DFT results

With r2SCAN, we obtain for MoAl12 intermetallic (space group Im-3, No. 204) an interband part of Im ε(ω) at a photon energy of 3 eV of 23 and an interband part of Im ε(ω) at a photon energy of 5 eV of 6.5.